Calculated properties

formula & system & functional & remark & result \\
\hline
H-transfer step from adsorbed SiHF$_3$ to the Ru(0001) surface, SiHF$_3$* → SiF$_3$* + H* & - & harmonic transition-state theory on rev-vdW-DF2 & this method missed its lab check on barriers; it probably has a faster way to split; no saddle was found on the path & log10 of the forward rate constant in s⁻¹ (200 °C) 12.0; log10 of the forward rate constant in s⁻¹ (300 °C) 12.3; log10 of the forward rate constant in s⁻¹ (400 °C) 12.4; log10 of the backward rate constant in s⁻¹ (300 °C, per site at unit coverages) 0.3; log10 of the reaction probability per collision from the gas (300 °C) -1.3 \\
the reaction NH3* → NH2* + H* on Mo(110) precovered with 6.2 Br per nm² & 1.12 nm² cell & harmonic transition-state theory on optB88-vdW//rev-vdW-DF2 & the same calculation in rev-vdW-DF2 missed its lab check on clean surfaces' barriers & log10 of the forward rate constant in s⁻¹ (200 °C) 2.8; log10 of the forward rate constant in s⁻¹ (300 °C) 4.5; log10 of the forward rate constant in s⁻¹ (400 °C) 5.7; log10 of the backward rate constant in s⁻¹ (300 °C, per site at unit coverages) -0.6 \\